At the DD-PBE0 on HSE06 geometries level, V$_{In}$ in IGZO (No. 10) (-2 charge state, spin state 1/2, on the indium site having 6 bonds to oxygen averaging 2.19 Å, symmetry close to Cs, gallium and zinc arranged in rows) shows a net unpaired spin on all gallium atoms combined of 0.00 electrons, a net unpaired spin on all indium atoms combined of -0.01 electrons, a net unpaired spin on all oxygen atoms combined of 1.00 electrons and a net unpaired spin on all zinc atoms combined of 0.01 electrons.